DFT results

- Ti5Al2C3 MAX phase: DFT-r2SCAN electrical resistivity of a square nanowire 8 nm wide at room temperature (r2SCAN, with any SOC correction) 20.6 μΩ-cm, Drude relaxation time at room temperature (r2SCAN, with any spin-orbit correction) 26.0 fs, phonon-limited resistivity at 77 K from the Ziman formula (r2SCAN, including any spin-orbit correction) 0.96 μΩ-cm, ħω_p (r2SCAN, incl. any SOC correction) 3.45 eV, d ln ρe-ph/dT at room temperature (r2SCAN, SOC-corrected where applicable) 0.452 % per K, electrical resistivity anisotropy ratio (max/min) 6.99
- rhombohedral Ba3W2O9 (space group #167): strained cells' levels (r2SCAN, without spin-orbit coupling) conduction-band deformation potential 1.3 eV
- monoclinic Ba2PbCeO6 (space group #14): r2SCAN+rVV10 atomic volume 16.3 Å^3/atom
- cubic Li4CrCl6F (space group #216): r2SCAN+U maximum atomic magnetic moment μ_max 2.75 Bohr magnetons, magnetic polarization J 0.00 T, E(lowest non-FM order) − E(FM) -1 meV per magnetic atom
- CuAu-ordered InAlAs2 (space group P-4m2): r2SCAN+rVV10 highest principal lattice thermal conductivity (LTC) at room temperature from an r2SCAN phonon BTE calculation 27.00 W/(m K)
- triclinic K2Mg3Ge5O14 (space group #2), without spin polarization: r2SCAN+U formation energy -2.27 eV per atom
- orthorhombic Cd2SnO4: HSE06, with r2SCAN's spin-orbit correction calculated photodiode Eg 2.05 eV
- tetragonal LaTeCl (111) (space group #129): r2SCAN+rVV10 specific surface energy 0.60 J/m2
- cubic Ba2InTaO6 (space group #225): DFT-r2SCAN mass density 7.72 g/cm^3, decomposition energy (negative if stable) -71 meV atom⁻¹, atomization energy per atom 6.11 eV per atom
- monoclinic La5Os2O12 (space group #12): DFT-r2SCAN calculated smallest valence-to-conduction band separation at the same k-point 0.41 eV
- rhombohedral Ac6OsO12 (space group #148): DFT-r2SCAN atomic volume 17.6 Å^3/atom
- orthorhombic Sc6MgNi2 (110) (space group #71), without spin polarization: DFT-r2SCAN specific surface energy 1.17 J/m2